At the r²SCAN level, CuPd$_{4}$Sc$_{5}$ (P4/mmm) shows a real part of the dielectric function at 633 nm of -4.6 and an imaginary part of the dielectric function at 633 nm of 5.3. According to r2SCAN+rVV10, Ni5SnS2 (I4/mmm) has a real part of the dielectric function at 633 nm of -5.6 and an imaginary part of the dielectric function at 633 nm of 21. According to r²SCAN, Zr$_{2}$ScYP$_{4}$ (P2/m) has a real part of the dielectric function at 633 nm of 5.7 and an imaginary part of the dielectric function at 633 nm of 7.9. At the r²SCAN level, Y$_{3}$CBi (Cmmm) shows a real part of the dielectric function at 633 nm of 6.1 and an imaginary part of the dielectric function at 633 nm of 12.